Computed values

Calculations on an amorphous Ti0.50Si0.50 contact on Si (sample 11) with Sn in place of the Si atom at site 1 in the film (adjacent to 6 Ti and 2 Si) with HSE06 (unrelaxed) yield a segregation energy from the bulk of 0.557 eV and a shift of the electron barrier of 0.00667 eV.
With HSE06+SOC, we obtain for Ga-doped a-Ti0.33Si0.67/Si contact sample 2 (dopant on Si site 4, layer 2, coordination: 1 Ti + 4 Si) a segregation energy from the bulk of -1.30 eV and a shift of the electron barrier of 0.259 eV.